First-principles data

| crystal | system | theory | remark | result |
|---|---|---|---|---|
| Ir(111), with a quarter layer of O in fcc hollows (2×2) | band of the antisymmetric Pt-C stretch of CH3 bonded to Pt (one mode per cell) at the reacting site after the step Pt(MeCp)Me3 → C9H15Pt* + H* (Pt(MeCp)Me3 dissociates at a C-H bond of the ring's methyl), 1.0 nm² cell | DFT (PBEsol) | not checked against measurements; the product may have lower forms | infrared intensity (per cell, field normal to the surface) 3.0 km/mol |
| hydroxylated (1̄11)-oriented monoclinic HfO₂ surface with 2.3 × 10¹⁴ terminal and 2.3 × 10¹⁴ bridging OH per cm² | band of the Hf-O stretch of OH bonded to Hf (mixed with the torsion of OH bonded to Hf; 3 modes per cell) at the reacting site before the step O-H* + HfI4 → O-HfI3* + HI, cell covering 1.3 square nanometres | DFT (PBEsol) | not checked against measurements; less sure, as it couples to atoms that were held | infrared intensity (per cell, field normal to the surface) 69 km/mol |
| hydroxylated α-Al₂O₃(0001) with a bridging OH density of 15.3 nm⁻² | band of the bend of OH bonded to two Al and Ti (mixed with the bend of OH bonded to two Al; the 4th highest in wavenumber of 4 such; one mode per cell) at the reacting site after the step O-SiMe3* + TiCl4 → O-TiCl3* + SiMe3Cl (earlier: SiMe3(NMe2) binds at O-H and loses NMe2 as HNMe2), cell covering 1.4 square nanometres | rev-vdW-DF2 | not checked against measurements; the product may have lower forms | infrared intensity (per cell, field normal to the surface) 8.1 km/mol |
| α-cristobalite SiO₂(101) surface with 4.9 single silanol groups per nm² | band of the O-H stretch of hydrogen-bonded OH bonded to Si (the higher in wavenumber of 2 such; one mode per cell) at the reacting site after the step O-H* + RuCpEt(CO)2 → O-Ru(C5H5)(CO)2* + C2H6, cell covering 1.6 square nanometres | rev-vdW-DF2 | not checked against measurements; the product may have lower forms | infrared intensity (per cell, field normal to the surface) 5.1 km/mol |
| β-Si₃N₄(0001) functionalized with NH₂ at 6.0/nm² and NH at 6.0/nm² | band of the twist of NH2 bonded to Hf and Si (mixed with the rock of NH2 bonded to Hf and Si; the 3rd highest in wavenumber of 3 such; one mode per cell) at the reacting site after the step N-H* + HfBr4 → N-HfBr3* + HBr, cell covering 1.5 square nanometres | r²SCAN+rVV10 | not checked against measurements; the product may have lower forms; less sure, as it couples to atoms that were held | infrared intensity (per cell, field normal to the surface) 6.4 km/mol |
| (2×1)-reconstructed Si(100) surface with each dimer atom capped by a single H | band of the Si-H stretch of SiH bonded to three Si (3 modes per cell) at the reacting site before the step Si-H* + Hf(NEt2)4 → Si-Hf(NEt2)3* + HNEt2, cell covering 1.2 square nanometres | DFT (PBEsol) | not checked against measurements; rough, from few k-points | infrared intensity (per cell, summed over both in-plane directions) 56 km/mol |
| a-InGaZnO₄ surface at a coverage of 6.9 OH/nm² | band of the bend of OH bonded to Ga and W (the higher in wavenumber of 2 such; one mode per cell) at the reacting site before the step O-H* + O-WF5* → (O)2WF4* + HF (earlier: WF6 binds at O-H and loses F as HF), cell covering 1.2 square nanometres | r²SCAN+rVV10 | not checked against measurements; one small patch, and a learned potential made the glass | infrared intensity (per cell, field normal to the surface) 20 km/mol |
| NH₂/H-terminated AlN(101̄0) (one NH₂ on each surface Al, one H on each surface N) | band of the antisymmetric N-H stretch of NH2 bonded to Al and Hf (one mode per cell) at the reacting site before the step N-H* + N-Hf(NH2)3* → (N)2Hf(NH2)2* + NH3 (earlier: HfCl4 binds at N-H and loses Cl as HCl, then NH3 replaces the grafted group's Cl with NH2, releasing HCl (three times)), cell covering 0.9 square nanometres | rev-vdW-DF2 | not checked against measurements | infrared intensity (per cell, field normal to the surface) 0.0 km/mol |
| pristine Mo(110) slab | band of the C-H stretch of CH3 bonded to Mo and Si (the lower in wavenumber of 2 such; 2 modes per cell) at the reacting site before the step Cl* + SiMe3* → SiMe3Cl (earlier: SiMe3Cl dissociates at its bond to Cl), cell covering 1.1 square nanometres | rev-vdW-DF2 | not checked against measurements | infrared intensity (per cell, field normal to the surface) 0.4 km/mol |
| NH₂/H-terminated GaN(101̄0) (one NH₂ on each surface Ga, one H on each surface N) | band of the rock of NH2 bonded to Ga (4 modes per cell) at the reacting site before the step N-H* + HfCl4 → N-HfCl3* + HCl, cell covering 1.0 square nanometres | r²SCAN+rVV10 | not checked against measurements | infrared intensity (per cell, field normal to the surface) 1.3 km/mol |
| Ge(100)-(2×1) surface made up of H–Ge–Ge–SH dimers with all SH groups on one side of the row | band of the Ge-S stretch of S bonded to Ge and Mo (one mode per cell) at the reacting site after the step S-H* + MoO2Cl2 → S-MoO2Cl* + HCl, cell covering 1.3 square nanometres | DFT (PBEsol) | not checked against measurements; the product may have lower forms | infrared intensity (per cell, field normal to the surface) 2.6 km/mol |
| pristine Ru(0001) slab | band of the antisymmetric deformation of CH3 bonded to N (mixed with the umbrella of CH3 bonded to N; the lower in wavenumber of 2 such; 4 modes per cell) at the reacting site after the step Ta(NMe2)5 → Ta(NMe2)4* + NMe2*, cell covering 1.0 square nanometres | rev-vdW-DF2 | not checked against measurements; the product may have lower forms | infrared intensity (per cell, field normal to the surface) 0.2 km/mol |
| bare (110) facet of InAs | band of the rock of CH3 bonded to N (the lower in wavenumber of 2 such; 3 modes per cell) at the reacting site after the step SiMe3(NMe2) → SiMe3* + NMe2*, cell covering 1.6 square nanometres | rev-vdW-DF2 | not checked against measurements; the product may have lower forms | infrared intensity (per cell, field normal to the surface) 0.7 km/mol |
| fluorinated rutile TiO2(110), with 5.2 terminal F and 5.2 bridging F per nm² | band of the Ti-F stretch of F bonded to Ti (one mode per cell), cell covering 1.1 square nanometres | DFT (PBEsol) | not checked against measurements; one of several forms of this termination; rough, from few k-points | infrared intensity (per cell, summed over both in-plane directions) 19 km/mol |
| clean Si₀.₂₅Ge₀.₇₅(001)-2×1 slab | band of the rock of SiH2 bonded to C and Si (mixed with the motion of the slab's own bonds; one mode per cell) at the reacting site after the step SiH3CH3(g) → SiH2CH3* + H* (at the two atoms of one dimer (bare Si and bare Si)), cell covering 2.5 square nanometres | DFT (PBEsol) | not checked against measurements; the product may have lower forms | infrared intensity (per cell, field normal to the surface) 0.2 km/mol |
| clean (101̄0) facet of wurtzite ZnO | band of the symmetric Hf-O stretch of O bonded to Hf and three Zn (mixed with the Zn-O stretch of O bonded to Hf and three Zn; one mode per cell) at the reacting site after the step HfCl4 → HfCl3* + Cl*, cell covering 1.3 square nanometres | DFT (PBEsol) | not checked against measurements; the product may have lower forms | infrared intensity (per cell, field normal to the surface) 45 km/mol |
| pristine W(110) slab | band of the up-and-down vibration of H bonded to three W (mixed with the in-plane vibration of H bonded to three W; one mode per cell) at the reacting site after the step EtSH → SEt* + H* (EtSH dissociates at a bond to H), cell covering 1.1 square nanometres | r²SCAN+rVV10 | not checked against measurements; the product may have lower forms | infrared intensity (per cell, field normal to the surface) 0.1 km/mol |